Computed values

Crystal	Method	Remark	Reaction enthalpy ΔHr (298 K) [kJ mol⁻¹]
the gas-phase protolysis Ni(CH2CHCH2)Cp + CH3OH → Ni(CH2CHCH2)(CH3O) + CpH	PW6B95-D3(BJ)//ωB97X-D3(BJ)	the same calculation in ωB97M-V missed its lab check on transition metals' reaction enthalpies	137.4